Within r²SCAN+D3(BJ), the (001) surface plane of AlSiP3 (No. 62) (t_film = 9.1 Å) (remark: doubtful: it includes the strain energy of another functional's geometry) is found to have a specific surface energy of 1.0 J m⁻².
VNi2PO7 (No. 8) was studied in PBEsol+DMFT, where its largest local d moment surviving at long times in the paramagnet equals 1.881 Bohr magnetons and its maximum equal-time d-shell moment equals 1.915 Bohr magnetons.
Within r²SCAN+rVV10, a sheet of LiCrBr4 (P2/m) (2 layers) is found to have an ionization potential (IP) of 6.7 eV.
Within r²SCAN, an Au substitutional on Hf (13-fold site) in Hf3Te2 (No. 139) (1/15 substitution) is found to have an electronic DOS in a window of about ±0.4 eV centered on the Fermi energy of 0.470 states/eV per atom.
RuNi2Cu2Al5 (Amm2) was studied in r²SCAN, where its electronic DOS in a window of about ±0.4 eV centered on the Fermi energy equals 0.286 states/eV per atom, its VRH shear modulus G equals 80.25 GPa, its E_VRH equals 207.9 GPa, its VRH Poisson's ratio equals 0.295, its vL (polycrystal) equals 6.578 km s⁻¹ and its transverse wave speed cT in a polycrystalline solid equals 3.545 km s⁻¹.
Within PBEsol, the (10-10) surface plane of AlCo5 (No. 189) (t_film = 3.7 Å) is found to have a vacuum work function of 4.6 eV.
Within HSE06, the (110) surface plane of ZnCaBaAs2 (No. 36) (t_film = 12.5 Å) is found to have an electron affinity of 1.7 eV.
P substituting for C (next to 6 Hf) in Hf2Nb2WC5 (R3m) (1 in 20) was studied in MS1 (remark: doubtful: it includes the strain energy of another functional's geometry), where its energy of substitution equals 1.3 eV.
Fe2Pd6Ag (C2/m) was studied in PET-OMat-S (machine-learned potential), where its V/N equals 15 Å³/atom.
Within PBEsol+DMFT, Nb3Br8 (No. 164) is found to have a largest local d moment surviving at long times in the paramagnet of 0.255 Bohr magnetons, a maximum equal-time d-shell moment of 1.637 Bohr magnetons and a ratio of the quasiparticle effective mass to the band mass of 1.272.
The (100) surface plane of CrNa3O4 (No. 121) (t_film = 7.5 Å) was studied in r²SCAN+rVV10, where its maximum local spin moment equals 1.561 Bohr magnetons.
The (100) surface plane of SrSeO3 (No. 11) (t_film = 16.9 Å) was studied in HSE12, where its ionization potential (IP) equals 6.2 eV.
Within optB88-vdW, the (100) surface plane of Ti2PdGe2 (No. 127) (t_film = 6.4 Å) is found to have a vacuum work function of 3.6 eV.
Within MACE-MPA-0+D3(BJ) (machine-learned potential), CdTe (P42/mnm) is found to have a ΔHf of -0.3 eV per atom. Experiment gives CdTe (F-43m) a formation enthalpy of -100.7 kJ/mol, or -0.52188 eV/atom (298.15 K, calorimetry).
CaPd4Sn2 (I4/mcm) was studied in r²SCAN+D3(BJ)-ATM, where its electronic DOS in a window of about ±0.4 eV centered on the Fermi energy equals 0.372 states/eV per atom.
A neutral Rh vacancy (site 1 of 2) in Al5Rh4Ir (No. 123) (40-atom host supercell, chemical potentials taken from the elemental phases) was studied in PBEsol, where its formation enthalpy equals 2.3 eV.